Relaxed structures from a DFT study of the etch step (*N)Si(OH)3 + H2O(g) → *NH + Si(OH)4(g) (H2O breaking the last Si-N back bond; once the site has reacted with 2 H2O; the site also has a dative bond to *NH2) on β-Si3N4(10-10) with 4.5 NH2 and 4.5 NH per nm²

They can include metastable forms, forms that only their symmetry keeps from distorting, and reference structures, such as a clean host or a free molecule. Many lattices were held, and may come from another functional. Learned potentials proposed many of the starting structures, and made any amorphous part.

A slab (35 H, 53 N, 4 O and 36 Si atoms), relaxed in r2SCAN+rVV10 with the first 48 atoms held:
128
Lattice="11.5584 0 0 -1.5723 11.451 0 0 0 25" pbc="T T F"
H 10.957 0.417 6
H 8.768 2.325 6
H 6.58 4.234 6
H 4.391 6.142 6
H 2.203 8.051 6
H 0.014 9.96 6
H 4.838 0.961 7.159
H 2.649 2.869 7.159
H 0.461 4.778 7.159
H 9.831 6.686 7.159
H 7.642 8.595 7.159
H 5.454 10.504 7.159
Si 10.872 0.317 7.477
Si 8.683 2.225 7.477
Si 6.495 4.134 7.477
Si 4.306 6.042 7.477
Si 2.118 7.951 7.477
Si -0.071 9.859 7.477
N 5.232 0.477 7.955
N 9.247 0.663 7.975
N 3.044 2.386 7.955
N 7.058 2.571 7.975
N 0.855 4.294 7.955
N 4.87 4.48 7.975
N 10.225 6.203 7.955
N 2.681 6.388 7.975
N 8.037 8.111 7.955
N 0.493 8.297 7.975
N 5.848 10.02 7.955
N 9.863 10.205 7.975
N 0.355 1.511 8.179
N 9.725 3.42 8.179
N 7.536 5.328 8.179
N 5.348 7.237 8.179
N 3.159 9.145 8.179
N 0.971 11.054 8.179
Si 1.998 1.187 8.629
Si -0.191 3.095 8.629
Si 9.18 5.003 8.629
Si 6.991 6.912 8.629
Si 4.803 8.82 8.629
Si 2.614 10.729 8.629
Si 6.138 1.516 8.997
Si 3.95 3.425 8.997
Si 1.761 5.333 8.997
Si -0.427 7.242 8.997
Si 8.943 9.15 8.997
Si 6.754 11.059 8.997
N 7.259 0.608 9.94
N 5.077 2.516 9.927
N 0.698 6.33 9.946
N 10.05 8.231 9.938
N 7.867 10.145 9.945
N 2.869 4.409 9.95
N 4.936 8.904 10.35
N 2.085 1.221 10.365
N -0.073 3.185 10.358
N 9.295 5.091 10.366
N 7.105 6.993 10.365
N 2.722 10.825 10.374
Si 1.039 2.243 11.306
Si 10.418 4.17 11.313
Si 8.217 6.073 11.319
Si 6.03 7.978 11.322
Si 3.889 9.926 11.294
Si 3.234 0.355 11.385
Si 5.212 2.645 11.643
Si 7.383 0.756 11.665
Si 2.992 4.512 11.678
Si 0.82 6.433 11.673
Si 10.152 8.35 11.656
Si 7.979 10.278 11.668
H 0.878 8.752 11.852
N 6.853 2.344 12.105
N 4.632 4.198 12.138
N 0.229 8.005 12.13
N 9.628 9.937 12.119
N 9.003 0.398 12.164
N 2.454 6.097 12.174
N 4.202 1.451 12.266
N 1.939 3.314 12.31
N -0.238 5.249 12.321
N 9.129 7.147 12.317
N 6.949 9.057 12.308
N 4.796 10.989 12.3
N 0.101 1.239 12.364
N 9.527 3.151 12.394
N 7.325 5.059 12.409
N 5.151 6.933 12.405
N 3.117 8.872 12.39
N 0.798 10.982 12.629
Si 5.68 5.361 12.848
Si 3.506 7.299 12.847
Si -0.871 11.132 12.766
Si 10.06 1.571 12.861
Si 7.898 3.482 12.863
H 5.248 10.469 13.044
H 0.168 4.756 13.108
H 9.513 6.678 13.129
H 7.32 8.605 13.136
H 3.859 1.593 13.217
H 2.178 2.887 13.204
H 2.787 9.42 13.195
H 0.587 8.594 13.714
H 3.28 11.283 13.842
N 5.476 5.075 14.541
O 2.798 10.745 14.491
N -0.804 10.901 14.543
O 2.626 1.322 14.588
N 10.068 1.329 14.578
N 7.84 3.224 14.571
N 3.177 7.338 14.568
O 0.886 8.989 14.581
Si 1.123 11.025 14.594
H 4.649 4.581 14.84
H 1.707 8.467 14.779
H -1.121 10.001 14.891
H 9.142 1.403 14.988
H 6.96 3.546 14.964
H 3.082 6.445 15.033
H 0.256 0.162 15.059
H 10.66 2.001 15.06
H 8.59 3.683 15.077
H 3.82 7.914 15.104
H 5.771 5.751 15.232
H 2.742 1.573 15.511
O 1.057 10.893 16.299
H 1.939 10.751 16.652

A slab (35 H, 53 N, 4 O and 36 Si atoms), relaxed in r2SCAN+rVV10 with the first 48 atoms held:
128
Lattice="11.5584 0 0 -1.5723 11.451 0 0 0 25" pbc="T T F"
H 10.957 0.417 6
H 8.768 2.325 6
H 6.58 4.234 6
H 4.391 6.142 6
H 2.203 8.051 6
H 0.014 9.96 6
H 4.838 0.961 7.159
H 2.649 2.869 7.159
H 0.461 4.778 7.159
H 9.831 6.686 7.159
H 7.642 8.595 7.159
H 5.454 10.504 7.159
Si 10.872 0.317 7.477
Si 8.683 2.225 7.477
Si 6.495 4.134 7.477
Si 4.306 6.042 7.477
Si 2.118 7.951 7.477
Si -0.071 9.859 7.477
N 5.232 0.477 7.955
N 9.247 0.663 7.975
N 3.044 2.386 7.955
N 7.058 2.571 7.975
N 0.855 4.294 7.955
N 4.87 4.48 7.975
N 10.225 6.203 7.955
N 2.681 6.388 7.975
N 8.037 8.111 7.955
N 0.493 8.297 7.975
N 5.848 10.02 7.955
N 9.863 10.205 7.975
N 0.355 1.511 8.179
N 9.725 3.42 8.179
N 7.536 5.328 8.179
N 5.348 7.237 8.179
N 3.159 9.145 8.179
N 0.971 11.054 8.179
Si 1.998 1.187 8.629
Si -0.191 3.095 8.629
Si 9.18 5.003 8.629
Si 6.991 6.912 8.629
Si 4.803 8.82 8.629
Si 2.614 10.729 8.629
Si 6.138 1.516 8.997
Si 3.95 3.425 8.997
Si 1.761 5.333 8.997
Si -0.427 7.242 8.997
Si 8.943 9.15 8.997
Si 6.754 11.059 8.997
N 7.259 0.608 9.94
N 5.063 2.508 9.942
N 2.871 4.409 9.946
N 0.689 6.324 9.943
N 10.051 8.236 9.946
N 7.868 10.144 9.947
N 2.118 1.271 10.347
N -0.072 3.172 10.359
N 9.296 5.08 10.365
N 7.101 6.983 10.367
N 4.921 8.89 10.362
N 2.761 10.823 10.355
Si 3.27 0.387 11.286
Si 1.05 2.253 11.309
Si 10.418 4.158 11.313
Si 8.218 6.062 11.318
Si 6.026 7.965 11.328
Si 3.893 9.921 11.315
Si 7.383 0.752 11.665
Si 5.207 2.651 11.662
Si 2.998 4.53 11.672
Si 0.804 6.44 11.675
Si 10.156 8.341 11.678
Si 7.977 10.269 11.673
H 0.85 8.745 12.032
N 6.841 2.33 12.122
N 4.634 4.211 12.149
N 2.446 6.112 12.133
N 9.005 0.395 12.153
N 0.201 7.972 12.186
N 9.617 9.93 12.156
N 4.186 1.436 12.274
N 1.948 3.325 12.305
N -0.241 5.233 12.315
N 9.114 7.139 12.322
N 6.942 9.05 12.311
N 4.787 10.996 12.311
N 0.135 1.213 12.356
N 9.537 3.125 12.394
N 7.342 5.032 12.405
N 5.15 6.921 12.411
N 0.769 10.882 12.363
N 3.134 8.873 12.452
Si -0.852 11.11 12.784
Si 10.082 1.547 12.856
Si 7.909 3.458 12.866
Si 5.71 5.354 12.872
Si 3.509 7.262 12.861
H 0.159 4.746 13.11
H 9.537 6.651 13.104
H 7.338 8.582 13.118
H 5.237 10.483 13.062
H 4.342 1.127 13.225
H 2.205 2.903 13.193
H 2.713 9.349 13.243
H 1.28 10.64 13.214
N 10.126 1.255 14.56
N 7.851 3.163 14.567
N 5.626 5.099 14.585
N 3.292 7.034 14.566
N -0.795 10.855 14.572
H -0.76 9.85 14.75
H 2.331 6.936 14.869
H 9.851 11.174 14.929
H 9.241 1.411 15.029
H 10.863 1.764 15.042
H 6.949 3.407 14.968
H 4.72 5.382 14.953
O 1.674 10.634 15.025
O 1.73 1.663 15.105
H 8.576 3.628 15.102
H 6.337 5.607 15.103
H 3.776 7.665 15.193
H 2.502 10.64 15.516
H 2.104 2.38 15.626
Si 2.13 0.19 15.812
H 3.985 1.351 16.591
O 3.267 0.822 16.948
O -0.395 10.991 17.005
H -0.026 11.178 17.872

A slab (35 H, 53 N, 4 O and 36 Si atoms), relaxed in r2SCAN+rVV10 with the first 48 atoms held:
128
Lattice="11.5584 0 0 -1.5723 11.451 0 0 0 25" pbc="T T F"
H 10.957 0.417 6
H 8.768 2.325 6
H 6.58 4.234 6
H 4.391 6.142 6
H 2.203 8.051 6
H 0.014 9.96 6
H 4.838 0.961 7.159
H 2.649 2.869 7.159
H 0.461 4.778 7.159
H 9.831 6.686 7.159
H 7.642 8.595 7.159
H 5.454 10.504 7.159
Si 10.872 0.317 7.477
Si 8.683 2.225 7.477
Si 6.495 4.134 7.477
Si 4.306 6.042 7.477
Si 2.118 7.951 7.477
Si -0.071 9.859 7.477
N 5.232 0.477 7.955
N 9.247 0.663 7.975
N 3.044 2.386 7.955
N 7.058 2.571 7.975
N 0.855 4.294 7.955
N 4.87 4.48 7.975
N 10.225 6.203 7.955
N 2.681 6.388 7.975
N 8.037 8.111 7.955
N 0.493 8.297 7.975
N 5.848 10.02 7.955
N 9.863 10.205 7.975
N 0.355 1.511 8.179
N 9.725 3.42 8.179
N 7.536 5.328 8.179
N 5.348 7.237 8.179
N 3.159 9.145 8.179
N 0.971 11.054 8.179
Si 1.998 1.187 8.629
Si -0.191 3.095 8.629
Si 9.18 5.003 8.629
Si 6.991 6.912 8.629
Si 4.803 8.82 8.629
Si 2.614 10.729 8.629
Si 6.138 1.516 8.997
Si 3.95 3.425 8.997
Si 1.761 5.333 8.997
Si -0.427 7.242 8.997
Si 8.943 9.15 8.997
Si 6.754 11.059 8.997
N 7.259 0.608 9.94
N 5.063 2.508 9.942
N 2.872 4.409 9.947
N 0.689 6.325 9.944
N 10.052 8.236 9.946
N 7.867 10.144 9.947
N 2.117 1.269 10.348
N -0.072 3.172 10.359
N 9.296 5.079 10.365
N 7.101 6.982 10.367
N 4.92 8.89 10.362
N 2.76 10.823 10.356
Si 3.271 0.387 11.287
Si 1.05 2.253 11.31
Si 10.419 4.158 11.314
Si 8.22 6.063 11.318
Si 6.027 7.966 11.328
Si 3.893 9.921 11.316
Si 7.383 0.752 11.664
Si 5.209 2.653 11.662
Si 2.999 4.529 11.672
Si 0.805 6.44 11.676
Si 10.158 8.341 11.678
Si 7.979 10.269 11.673
H 0.853 8.746 12.034
N 6.843 2.331 12.12
N 2.447 6.111 12.135
N 9.006 0.396 12.153
N 4.636 4.212 12.15
N 0.203 7.972 12.187
N 9.62 9.931 12.154
N 4.189 1.438 12.273
N 1.95 3.324 12.305
N -0.241 5.233 12.316
N 9.116 7.14 12.322
N 6.944 9.051 12.311
N 4.788 10.996 12.31
N 0.135 1.214 12.359
N 9.538 3.127 12.396
N 7.345 5.033 12.406
N 5.151 6.923 12.412
N 0.772 10.887 12.372
N 3.136 8.874 12.454
Si -0.851 11.112 12.785
Si 10.082 1.548 12.858
Si 7.909 3.459 12.865
Si 5.712 5.356 12.872
Si 3.51 7.263 12.861
H 0.155 4.75 13.114
H 9.538 6.653 13.105
H 7.331 8.588 13.125
H 5.231 10.489 13.068
H 4.317 1.151 13.234
H 2.196 2.912 13.199
H 2.71 9.35 13.242
H 1.283 10.659 13.227
N 10.124 1.252 14.56
N 7.845 3.161 14.566
N 5.63 5.107 14.586
N 3.291 7.035 14.566
N -0.798 10.85 14.573
H -0.75 9.844 14.743
H 2.331 6.909 14.863
H 9.842 11.153 14.928
H 9.242 1.415 15.033
H 10.871 1.748 15.041
H 6.939 3.398 14.963
H 4.729 5.407 14.954
O 1.675 10.672 15.04
O 1.682 1.669 15.133
H 8.564 3.629 15.106
H 6.35 5.606 15.099
H 3.749 7.685 15.193
H 2.498 10.687 15.539
H 2.033 2.387 15.671
Si 2.105 0.197 15.828
H 3.926 1.397 16.635
O 3.222 0.841 16.978
O -0.414 10.966 17.008
H -0.054 11.154 17.88

A slab (35 H, 53 N, 4 O and 36 Si atoms), relaxed in r2SCAN+rVV10 with the first 48 atoms held:
128
Lattice="11.5584 0 0 -1.5723 11.451 0 0 0 25" pbc="T T F"
H 10.957 0.417 6
H 8.768 2.325 6
H 6.58 4.234 6
H 4.391 6.142 6
H 2.203 8.051 6
H 0.014 9.96 6
H 4.838 0.961 7.159
H 2.649 2.869 7.159
H 0.461 4.778 7.159
H 9.831 6.686 7.159
H 7.642 8.595 7.159
H 5.454 10.504 7.159
Si 10.872 0.317 7.477
Si 8.683 2.225 7.477
Si 6.495 4.134 7.477
Si 4.306 6.042 7.477
Si 2.118 7.951 7.477
Si -0.071 9.859 7.477
N 5.232 0.477 7.955
N 9.247 0.663 7.975
N 3.044 2.386 7.955
N 7.058 2.571 7.975
N 0.855 4.294 7.955
N 4.87 4.48 7.975
N 10.225 6.203 7.955
N 2.681 6.388 7.975
N 8.037 8.111 7.955
N 0.493 8.297 7.975
N 5.848 10.02 7.955
N 9.863 10.205 7.975
N 0.355 1.511 8.179
N 9.725 3.42 8.179
N 7.536 5.328 8.179
N 5.348 7.237 8.179
N 3.159 9.145 8.179
N 0.971 11.054 8.179
Si 1.998 1.187 8.629
Si -0.191 3.095 8.629
Si 9.18 5.003 8.629
Si 6.991 6.912 8.629
Si 4.803 8.82 8.629
Si 2.614 10.729 8.629
Si 6.138 1.516 8.997
Si 3.95 3.425 8.997
Si 1.761 5.333 8.997
Si -0.427 7.242 8.997
Si 8.943 9.15 8.997
Si 6.754 11.059 8.997
N 7.253 0.608 9.937
N 5.077 2.517 9.935
N 2.872 4.408 9.946
N 0.689 6.322 9.945
N 10.051 8.235 9.948
N 7.866 10.14 9.94
N 2.086 1.244 10.353
N -0.077 3.161 10.363
N 9.296 5.078 10.367
N 7.104 6.99 10.367
N 4.925 8.902 10.363
N 2.745 10.831 10.365
Si 3.252 0.392 11.309
Si 1.034 2.234 11.327
Si 10.423 4.155 11.316
Si 8.234 6.081 11.317
Si 6.037 7.979 11.327
Si 3.884 9.925 11.308
Si 7.387 0.763 11.656
Si 5.216 2.662 11.652
Si 2.998 4.532 11.669
Si 0.808 6.45 11.676
Si 10.173 8.37 11.684
Si 8.009 10.284 11.658
N 9.009 0.406 12.106
N 6.854 2.341 12.131
N 4.641 4.219 12.146
N 2.453 6.114 12.138
H 0.872 8.758 12.096
N 9.644 9.965 12.141
N 4.206 1.446 12.246
N 0.214 7.982 12.184
N 1.959 3.319 12.294
N -0.241 5.241 12.305
N 9.118 7.165 12.317
N 6.949 9.076 12.306
N 4.811 10.98 12.334
N 0.139 1.231 12.423
N 9.544 3.124 12.407
N 7.344 5.051 12.404
N 5.157 6.939 12.414
N 3.133 8.881 12.447
N 0.793 10.948 12.48
Si 10.073 1.531 12.866
Si 7.924 3.487 12.857
Si 5.709 5.37 12.852
Si 3.508 7.275 12.862
H 5.431 10.361 12.867
Si -0.854 11.114 12.924
H 9.502 6.708 13.137
H 7.332 8.622 13.128
H 4.016 1.483 13.241
H 2.144 3.003 13.239
H 0.082 4.813 13.164
H 2.786 9.372 13.267
H 1.357 10.838 13.322
H 3.795 11.189 13.748
N 9.985 1.167 14.532
N 7.882 3.315 14.594
N 5.595 5.115 14.582
N 3.294 7.064 14.568
N -0.777 10.907 14.628
O 3.246 11.145 14.584
H 4.663 5.4 14.893
H 2.349 6.848 14.859
H 9.127 0.906 14.997
H 8.791 3.378 15.036
H 7.21 3.925 15.048
H -0.003 10.375 15.003
H 5.054 3.102 15.072
H 6.232 5.731 15.086
H 9.933 10.719 15.138
H 10.722 1.426 15.17
H 7.254 1.863 15.224
O 4.552 2.277 15.192
H 3.676 7.773 15.183
Si 5.277 0.865 15.625
O 6.891 1.04 15.668
O 4.68 0.332 17.047
H 4.736 0.942 17.784

A slab (35 H, 53 N, 4 O and 36 Si atoms), relaxed in r2SCAN+rVV10 with the first 48 atoms held:
128
Lattice="11.5584 0 0 -1.5723 11.451 0 0 0 25" pbc="T T F"
H 10.957 0.417 6
H 8.768 2.325 6
H 6.58 4.234 6
H 4.391 6.142 6
H 2.203 8.051 6
H 0.014 9.96 6
H 4.838 0.961 7.159
H 2.649 2.869 7.159
H 0.461 4.778 7.159
H 9.831 6.686 7.159
H 7.642 8.595 7.159
H 5.454 10.504 7.159
Si 10.872 0.317 7.477
Si 8.683 2.225 7.477
Si 6.495 4.134 7.477
Si 4.306 6.042 7.477
Si 2.118 7.951 7.477
Si -0.071 9.859 7.477
N 5.232 0.477 7.955
N 9.247 0.663 7.975
N 3.044 2.386 7.955
N 7.058 2.571 7.975
N 0.855 4.294 7.955
N 4.87 4.48 7.975
N 10.225 6.203 7.955
N 2.681 6.388 7.975
N 8.037 8.111 7.955
N 0.493 8.297 7.975
N 5.848 10.02 7.955
N 9.863 10.205 7.975
N 0.355 1.511 8.179
N 9.725 3.42 8.179
N 7.536 5.328 8.179
N 5.348 7.237 8.179
N 3.159 9.145 8.179
N 0.971 11.054 8.179
Si 1.998 1.187 8.629
Si -0.191 3.095 8.629
Si 9.18 5.003 8.629
Si 6.991 6.912 8.629
Si 4.803 8.82 8.629
Si 2.614 10.729 8.629
Si 6.138 1.516 8.997
Si 3.95 3.425 8.997
Si 1.761 5.333 8.997
Si -0.427 7.242 8.997
Si 8.943 9.15 8.997
Si 6.754 11.059 8.997
N 7.262 0.606 9.933
N 5.082 2.52 9.926
N 2.874 4.406 9.943
N 0.692 6.322 9.942
N 10.054 8.228 9.938
N 7.865 10.142 9.942
N 2.098 1.251 10.375
N -0.081 3.193 10.358
N 9.282 5.09 10.361
N 7.094 6.994 10.364
N 4.916 8.898 10.354
N 2.724 10.836 10.385
Si 1.052 2.284 11.312
Si 10.424 4.191 11.316
Si 8.229 6.093 11.32
Si 6.037 7.993 11.33
Si 3.9 9.934 11.312
Si 3.269 0.4 11.373
Si 7.412 0.784 11.646
Si 5.24 2.696 11.637
Si 3.025 4.572 11.66
Si 0.834 6.462 11.663
Si 10.178 8.369 11.655
Si 7.993 10.301 11.658
N 9.036 0.436 12.145
N 6.879 2.374 12.074
N 4.668 4.258 12.117
N 2.481 6.157 12.114
H 0.916 8.769 12.133
N 9.656 9.974 12.078
N 0.234 8.008 12.169
N 4.201 1.516 12.306
N 1.997 3.345 12.284
N -0.204 5.258 12.283
N 9.144 7.174 12.286
N 6.958 9.093 12.282
N 4.801 11.043 12.256
N 0.133 1.287 12.398
N 9.549 3.187 12.429
N 7.364 5.085 12.439
N 5.176 6.969 12.446
N 3.158 8.912 12.473
N 0.818 11.043 12.646
Si -0.878 11.159 12.763
Si 10.078 1.602 12.882
Si 7.912 3.499 12.871
Si 5.725 5.394 12.886
Si 3.528 7.306 12.878
H 3.578 1.948 12.983
H 4.979 10.728 13.201
H 1.737 3.385 13.262
H -0.366 5.234 13.282
H 9.187 6.991 13.281
H 7.049 8.858 13.261
H 2.899 9.468 13.291
H 4.774 0.285 13.715
H -0.178 7.63 13.99
Si 1.178 11.073 14.438
O 2.875 11.118 14.399
N -0.791 10.846 14.511
N 10.088 1.312 14.589
N 7.807 3.159 14.56
N 5.607 5.099 14.587
N 3.287 7.039 14.571
H -1.062 9.897 14.762
H 6.877 3.336 14.931
H 2.33 6.904 14.878
O -0.465 7.47 14.915
H 9.166 1.41 15.003
H 4.696 5.366 14.952
H 0.237 0.038 15.081
O 2.482 1.121 15.142
H 10.711 1.939 15.091
H 8.476 3.658 15.136
H 6.315 5.567 15.142
H 3.797 7.603 15.239
H 3.317 1.519 15.409
H 0.077 8.126 15.387
O 1.215 9.659 15.359
H 2.133 9.426 15.533

A slab (35 H, 53 N, 4 O and 36 Si atoms), relaxed in r2SCAN+rVV10 with the first 48 atoms held:
128
Lattice="11.5584 0 0 -1.5723 11.451 0 0 0 25" pbc="T T F"
H 10.957 0.417 6
H 8.768 2.325 6
H 6.58 4.234 6
H 4.391 6.142 6
H 2.203 8.051 6
H 0.014 9.96 6
H 4.838 0.961 7.159
H 2.649 2.869 7.159
H 0.461 4.778 7.159
H 9.831 6.686 7.159
H 7.642 8.595 7.159
H 5.454 10.504 7.159
Si 10.872 0.317 7.477
Si 8.683 2.225 7.477
Si 6.495 4.134 7.477
Si 4.306 6.042 7.477
Si 2.118 7.951 7.477
Si -0.071 9.859 7.477
N 5.232 0.477 7.955
N 9.247 0.663 7.975
N 3.044 2.386 7.955
N 7.058 2.571 7.975
N 0.855 4.294 7.955
N 4.87 4.48 7.975
N 10.225 6.203 7.955
N 2.681 6.388 7.975
N 8.037 8.111 7.955
N 0.493 8.297 7.975
N 5.848 10.02 7.955
N 9.863 10.205 7.975
N 0.355 1.511 8.179
N 9.725 3.42 8.179
N 7.536 5.328 8.179
N 5.348 7.237 8.179
N 3.159 9.145 8.179
N 0.971 11.054 8.179
Si 1.998 1.187 8.629
Si -0.191 3.095 8.629
Si 9.18 5.003 8.629
Si 6.991 6.912 8.629
Si 4.803 8.82 8.629
Si 2.614 10.729 8.629
Si 6.138 1.516 8.997
Si 3.95 3.425 8.997
Si 1.761 5.333 8.997
Si -0.427 7.242 8.997
Si 8.943 9.15 8.997
Si 6.754 11.059 8.997
N 7.262 0.607 9.932
N 5.079 2.517 9.928
N 2.878 4.411 9.943
N 0.697 6.322 9.948
N 10.054 8.226 9.937
N 7.863 10.139 9.942
N 4.919 8.9 10.348
N 2.098 1.255 10.378
N -0.084 3.195 10.36
N 9.274 5.088 10.362
N 7.085 6.991 10.363
N 2.722 10.84 10.381
Si 1.046 2.279 11.314
Si 10.415 4.187 11.317
Si 8.221 6.092 11.319
Si 6.034 7.994 11.327
Si 3.903 9.938 11.3
Si 3.261 0.391 11.379
Si 7.412 0.784 11.646
Si 5.232 2.682 11.641
Si 3.018 4.568 11.659
Si 0.826 6.457 11.674
Si 10.173 8.368 11.655
Si 7.99 10.298 11.659
N 9.034 0.433 12.144
N 6.872 2.371 12.08
N 4.659 4.246 12.115
N 2.475 6.145 12.146
N 9.651 9.972 12.076
N 0.221 7.997 12.181
H 0.906 8.757 12.171
N 4.802 11.042 12.248
N 4.193 1.506 12.32
N 1.992 3.339 12.292
N -0.204 5.241 12.295
N 9.143 7.166 12.28
N 6.956 9.087 12.281
N 0.127 1.286 12.403
N 9.536 3.183 12.426
N 7.35 5.089 12.443
N 5.169 6.968 12.442
N 3.156 8.914 12.446
N 0.805 11.031 12.641
Si -0.886 11.155 12.773
Si 10.071 1.6 12.884
Si 7.903 3.5 12.875
Si 5.708 5.391 12.867
Si 3.52 7.321 12.878
H 3.552 1.951 12.975
H 1.588 3.52 13.202
H -0.522 5.363 13.25
H 4.933 10.758 13.209
H 9.084 7.075 13.286
H 6.971 8.912 13.276
H 2.927 9.48 13.27
H 4.737 0.237 13.718
H -0.366 7.629 13.993
Si 1.181 10.946 14.434
O 2.877 11.011 14.363
N -0.81 10.818 14.514
N 10.07 1.309 14.589
N 7.809 3.172 14.568
N 5.561 5.072 14.566
N 3.214 7.253 14.587
H -1.13 9.88 14.752
H 6.891 3.395 14.942
H 4.614 5.049 14.92
H 2.639 6.505 14.949
O -0.784 7.488 14.869
H 9.147 1.409 15.001
H 0.268 0.03 15.101
H 10.697 1.925 15.1
H 8.502 3.66 15.126
H 1.994 8.948 15.121
H 6.124 5.649 15.181
H 3.958 7.471 15.235
O 1.165 9.452 15.182
O 2.529 0.934 15.271
H -0.196 8.031 15.418
H 3.385 1.289 15.529

A slab (35 H, 53 N, 4 O and 36 Si atoms), relaxed in r2SCAN+rVV10 with the first 48 atoms held:
128
Lattice="11.5584 0 0 -1.5723 11.451 0 0 0 25" pbc="T T F"
H 10.957 0.417 6
H 8.768 2.325 6
H 6.58 4.234 6
H 4.391 6.142 6
H 2.203 8.051 6
H 0.014 9.96 6
H 4.838 0.961 7.159
H 2.649 2.869 7.159
H 0.461 4.778 7.159
H 9.831 6.686 7.159
H 7.642 8.595 7.159
H 5.454 10.504 7.159
Si 10.872 0.317 7.477
Si 8.683 2.225 7.477
Si 6.495 4.134 7.477
Si 4.306 6.042 7.477
Si 2.118 7.951 7.477
Si -0.071 9.859 7.477
N 5.232 0.477 7.955
N 9.247 0.663 7.975
N 3.044 2.386 7.955
N 7.058 2.571 7.975
N 0.855 4.294 7.955
N 4.87 4.48 7.975
N 10.225 6.203 7.955
N 2.681 6.388 7.975
N 8.037 8.111 7.955
N 0.493 8.297 7.975
N 5.848 10.02 7.955
N 9.863 10.205 7.975
N 0.355 1.511 8.179
N 9.725 3.42 8.179
N 7.536 5.328 8.179
N 5.348 7.237 8.179
N 3.159 9.145 8.179
N 0.971 11.054 8.179
Si 1.998 1.187 8.629
Si -0.191 3.095 8.629
Si 9.18 5.003 8.629
Si 6.991 6.912 8.629
Si 4.803 8.82 8.629
Si 2.614 10.729 8.629
Si 6.138 1.516 8.997
Si 3.95 3.425 8.997
Si 1.761 5.333 8.997
Si -0.427 7.242 8.997
Si 8.943 9.15 8.997
Si 6.754 11.059 8.997
N 7.261 0.606 9.933
N 5.082 2.52 9.926
N 2.875 4.406 9.943
N 0.692 6.322 9.943
N 10.054 8.228 9.938
N 7.864 10.142 9.942
N 2.098 1.252 10.375
N -0.081 3.193 10.358
N 9.282 5.09 10.361
N 7.093 6.994 10.364
N 4.914 8.898 10.354
N 2.723 10.835 10.385
Si 1.052 2.284 11.312
Si 10.424 4.191 11.316
Si 8.228 6.092 11.319
Si 6.036 7.992 11.329
Si 3.899 9.934 11.313
Si 3.269 0.399 11.374
Si 7.412 0.784 11.647
Si 5.24 2.696 11.638
Si 3.025 4.572 11.66
Si 0.833 6.462 11.664
Si 10.177 8.369 11.654
Si 7.992 10.301 11.658
N 9.036 0.435 12.145
N 6.878 2.373 12.075
N 4.668 4.257 12.116
N 2.481 6.157 12.115
H 0.916 8.768 12.137
N 9.656 9.973 12.077
N 0.233 8.007 12.171
N 4.2 1.516 12.308
N 1.997 3.344 12.285
N -0.203 5.256 12.284
N 9.144 7.173 12.284
N 6.958 9.091 12.281
N 4.8 11.043 12.256
N 0.133 1.286 12.397
N 9.548 3.186 12.427
N 7.363 5.085 12.437
N 5.176 6.968 12.445
N 3.157 8.911 12.473
N 0.816 11.042 12.645
Si -0.88 11.158 12.762
Si 10.078 1.602 12.882
Si 7.912 3.499 12.871
Si 5.725 5.394 12.886
Si 3.529 7.305 12.878
H 3.571 1.954 12.976
H 4.969 10.735 13.205
H 1.719 3.404 13.257
H -0.389 5.253 13.278
H 9.167 7.007 13.283
H 7.031 8.866 13.263
H 2.9 9.467 13.292
H 4.764 0.29 13.717
H -0.207 7.639 13.989
Si 1.174 11.068 14.439
O 2.871 11.118 14.399
N -0.793 10.841 14.51
N 10.09 1.313 14.588
N 7.809 3.162 14.56
N 5.608 5.098 14.586
N 3.293 7.039 14.571
H -1.068 9.891 14.756
H 6.88 3.337 14.933
H 2.338 6.91 14.884
O -0.518 7.492 14.908
H 9.169 1.414 15.005
H 4.697 5.361 14.953
H 0.237 0.032 15.082
H 10.718 1.935 15.089
H 8.479 3.664 15.135
H 6.317 5.564 15.142
O 2.475 1.113 15.15
H 3.811 7.598 15.237
H 3.308 1.515 15.413
H 0.042 8.125 15.391
O 1.213 9.65 15.355
H 2.131 9.42 15.532
